DFT results

| Crystal | Symmetry | Theory | Result |
|---|---|---|---|
| tetragonal Cs₅CuO₂Te | P4/mmm | hybrid DFT (HSE06) | calculated VBM–CBM gap 1.9 eV |
| monoclinic ordered Sn₀.₅Ge₀.₅Se₂ | C2/m | BEEF-vdW | calculated VBM–CBM gap 0.2 eV |
| trigonal AlB₂N₃ | P3m1 | DFT (PBEsol) | volume 7 A^3/atom |
| CaZrPt2 | P4/mmm | hybrid DFT (HSE06) | calculated VBM–CBM gap 0.0 eV |